The reaction O-H* + MoO2Cl2 → O-MoO2Cl* + HCl at a full inhibitor layer of trimethoxy(propyl)silane (bound by Si(nPr)(OMe)3 + H* → SiC5H13O2* + CH4O; 0.7 per nm²) on methylated a-SiO2 (SiOCH model) with 2.8 Si-CH3 and 1.4 OH per nm² (1.45 nm² surface unit cell) was studied in optB88-vdW//r²SCAN+rVV10 (remark: not checked against measurements; one patch of a glass that a learned potential made; the slab may have a lower form), where its energy of the transition state with respect to the separated reactants equals 0.47 eV, its surface reaction barrier starting from the adsorbed state equals 1.03 eV, its energy of the adsorbed products relative to the separated reactants equals -0.21 eV and its reaction energy from the separated reactants to the separated products equals 0.21 eV. Within r²SCAN+rVV10, the reaction O-H* + Mo(NtBu)2(NMe2)2 → O-Mo(NtBu)2(NMe2)* + HNMe2 (Mo(NtBu)2(NMe2)2 = bis(tert-butylimido)bis(dimethylamido)molybdenum) at a full inhibitor layer of butylphosphonic acid (bound by BuPO3H2 + OH* → PC4H10O3* + H2O; 5.4 per nm²), less one molecule per cell, on amorphous Al2O3 with 7.2×10¹⁴ OH/cm² (1.11 nm² surface unit cell) (remark: not checked against measurements; from a constrained structure, not a true saddle; one patch of a glass that a learned potential made; the reference layer relaxed to a lower form; the slab has a lower form) is found to have an energy of the transition state with respect to the separated reactants of 7.50 eV and a shift of the transition-state energy by the inhibitor, inhibited less uninhibited surface, each at its best site of 8.68 eV. The reaction MoCl5 → MoCl4* + Cl* at a full inhibitor layer of acetic acid (bound by AcOH + OH* → C2H3O2* + H2O; 6.7 per nm²), less one molecule per cell, on amorphous HfO2 with 6.7×10¹⁴ OH/cm² (1.19 nm² surface unit cell) was studied in HSE06-D3(BJ)//r²SCAN+rVV10 (remark: not checked against measurements; a higher saddle may lie on the way; an unconfirmed saddle; one patch of a glass that a learned potential made), where its energy of the transition state with respect to the separated reactants equals 2.27 eV, its surface reaction barrier starting from the adsorbed state equals 3.78 eV and its shift of the transition-state energy by the inhibitor, inhibited less uninhibited surface, each at its best site equals 5.16 eV. Within HSE06-D3(BJ)//r²SCAN+rVV10, the reaction Ru(dmbd)(CO)3 → RuC9H10O3(NH2)* (in which the surface's Si-N bond parts, with what it took from the surface in brackets; Ru(dmbd)(CO)3 = tricarbonyl(2,3-dimethylbutadiene)ruthenium) at a full inhibitor layer of acetylacetone (enol) (bound by Hacac + NH2* → C5H7O2* + NH3; 3.4 per nm²) on amorphous Si3N4 with 4.3 NH2 and 4.3 NH per nm² (1.16 nm² cell) (remark: not checked against measurements; from a constrained structure, not a true saddle; its edge-sharing tetrahedra may be unusually reactive; one patch of a glass that a learned potential made; other bonds change too; the slab has a lower form) is found to have an energy of the transition state with respect to the separated reactants of 3.62 eV, a surface reaction barrier starting from the adsorbed state of 4.23 eV and a shift of the transition-state energy by the inhibitor, inhibited less uninhibited surface, each at its best site of 2.71 eV.